At the r2SCAN level, Ag2Au3In (space group Pmmn, #59) shows a nearest neighbours (Au–In) of 2.88 Å and a nearest neighbours (Ag–Au) of 2.89 Å.
At the r2SCAN level, Nb3TiZr (space group Cmcm, #63) shows a nearest neighbours (Ti–Nb) of 2.84 Å, a nearest neighbours (Nb–Nb) of 2.87 Å and a nearest neighbours (Zr–Nb) of 2.88 Å.
At the r2SCAN level, CTaTi2Zn (space group P4/mmm, #123) shows a nearest neighbours (Ti–C) of 2.07 Å, a nearest neighbours (Ta–C) of 2.13 Å and a nearest neighbours (Ta–Zn) of 2.93 Å.
According to r2SCAN+rVV10, FeTaTe5 (space group Cmcm) has a nearest neighbours (Fe–Te) of 2.60 Å and a nearest neighbours (Ta–Te) of 2.80 Å.
According to r2SCAN, Ag5Zr4 (space group I4/mmm, #139) has a nearest neighbours (Zr–Ag) of 2.92 Å.
According to r2SCAN+rVV10, ClHRb2 (space group R-3m, #166) has a nearest neighbours (Rb–H) of 3.04 Å and a nearest neighbours (Rb–Cl) of 3.24 Å.
At the r2SCAN level, Sc5Pd2In4 (space group Pbam) shows a nearest neighbours (Sc–Pd) of 2.70 Å, a nearest neighbours (Pd–In) of 2.87 Å and a nearest neighbours (Sc–In) of 3.06 Å.
At the r2SCAN level, C7W2Y5 (space group Cmmm, #65) shows a nearest neighbours (C–C) of 1.35 Å, a nearest neighbours (W–C) of 2.09 Å and a nearest neighbours (Y–C) of 2.40 Å.